DFT results

Q: What does HSE give for an Au_Al center in wurtzite AlN (charge +1, spin 3/2, about C3v symmetry, nucleus: Al with 4 N at 1.87 to 1.89 Å, 3.17 Å from the atom with the most spin, mean of 6 alike) (remark: the isotropic part lacks core polarization)?
A: The ²⁷Al isotropic hyperfine coupling constant is -3.72 MHz and the b(²⁷Al) = (A∥ − A_iso)/2 is 0.44 MHz.